DFT results

crystal & space group & case & functional & remark & WF [eV] \\
\hline
La$_3$IrPt$_2$ & C2/m & (100) surface plane, 13.7 Å thin film & DFT (PBEsol) & - & 3.22 \\
NbPt$_2$Pd$_6$ & C2/m & (001) surface plane, 11.8 Å thin film & SCAN+rVV10 & - & 5.10 \\
half-Heusler HfRuSb & - & (110) surface plane, 13.2 Å thin film & TM & - & 4.07 \\
AuSnSb & Pbca & (001) surface plane, 13.1 Å thin film & DFT (PBEsol) & - & 4.55 \\
V$_2$Mo & - & slab model of the (110) surface, approximately 11 Å thick, with Nb on the outermost V sites & BEEF-vdW & - & 4.82 \\
PdNi$_2$Al$_3$ & P4/mmm & (110) surface plane, 6.2 Å thin film & HSE03 & - & 4.80 \\
HfTaCN & R$\bar{3}$m & (11$\bar{2}$0) surface plane, 4.8 Å thin film & hybrid DFT (HSE06) & - & 3.63 \\
TiNiGe2 & P4/nmm & (101) surface, 10.1 Å film & HISS & - & 4.78 \\
Ge$_2$PtSe$_2$Te$_2$ & - & Ga on the Ge site in a sheet, substituted fraction x = 1/10 & DFT (PBEsol) & doubtful & 5.44 \\
Au$_5$Cu$_4$ & I4/mmm & (001) surface plane, 7.3 Å thin film & DFT (r2SCAN) & doubtful: the k-mesh, or the interpolation on it, may be too coarse & 4.68 \\
Ti$_3$Mo$_2$Zn & P4/mmm & (101) surface plane, 9.0 Å thin film & DFT (PBEsol) & - & 3.46 \\
Ta2NiS4 & P-3m1 & sheet, 1 layer & PBEsol+SOC & - & 5.68 \\
Pt$_5$Cu$_6$Zn & Immm & (001) surface plane, 5.7 Å thin film & hybrid DFT (HSE06) & - & 5.04 \\
TiNb & I4/mmm & (110) surface, 8.2 Å film & DFT (PBEsol) & - & 3.62 \\
ZrNbGa & I4/mmm & (100) surface plane, 9.6 Å thin film & r²SCAN+SOC & - & 3.74 \\
Ti$_3$MoC$_3$ & Cmcm & (001) surface plane, 10.7 Å thin film & BEEF-vdW & - & 4.39 \\